We ran DFT (LDA) on a neutral native Bi interstitial in cubic Pd₃Bi₂S₂ (I2₁3) (28-atom cell) and found that its density of states N(E) averaged over approximately EF ± 0.4 eV is 0.364 states/eV per atom.
We ran DFT-PBEsol on tetragonal NbWMo (I4mm) and found that its cell volume per atom is 16.1 Å^3/atom.
We ran DFT-HSE06 on a neutral missing C atom (site 2 of 2) in monoclinic Ta₃Nb₂VC₆ (C2/m) (36-atom cell) and found that its density of states N(E) averaged over approximately EF ± 0.4 eV is 0.305 states/eV per atom.
When the (1 0 0) surface of tetragonal YPtZnAl₂ (I4mm) (8.2 Å film) is calculated with PET-MAD-S 1.6 (machine-learned potential), the surface energy σ is 1.51 J m⁻².
When a Pt substitutional on Al in delafossite CuAlO₂ (R-3m) (1 in 16) is calculated with DFT-HSE06 (remark: doubtful), the theoretical largest energy gap near the Fermi level is 1.352 eV.
When tetragonal Y₂CoNiB₂N₂ (P-4m2) is calculated with HSE12s, the density of states N(E) averaged over approximately EF ± 0.4 eV is 0.273 states/eV per atom.
When tetragonal Ti₄NbGe₃ (I4/mcm) is calculated with PET-OMAD-S (machine-learned potential), the cell volume per atom is 15.7 Å^3/atom.
We ran DFT-r2SCAN on a Cu substitutional on Ga in tetragonal Y₂GaSi₂ (P4/mbm) (1 in 6) (remark: doubtful) and found that its ΔE_sub is 0.14 eV.
When orthorhombic BaCaSi (Pnma) is calculated with HISS+SOC, the theoretical band gap is 0.83 eV.
When the (10-10) surface of trigonal Fe₇Co₂ (P-3m1) (10.3 Å film) is calculated with HSE03, the net magnetization is 2.64 μ_B/atom.
When a Be substitutional on Si in Zn₂SiO₄ phase II (1 in 6) is calculated with r2SCAN+rVV10, the cell spin magnetic moment is 2 μ_B and the largest local magnetic moment (spin contribution) is 0.354 μ_B.
When a Ti substitutional on Sb in enargite-type Cu₃SbS₄ (1 in 4) is calculated with DFT-HSE06 (remark: doubtful: it includes the strain energy of another functional's geometry), the ΔE_sub is -2.95 eV.